First-principles data

* InSnSb [P3m1]: r2SCAN+rVV10 atomic volume 29 Å³ per atom
* Co$_{3}$Ni$_{5}$ [Cmmm]: r2SCAN meta-GGA redness minus yellowness (a* − b*) 0.7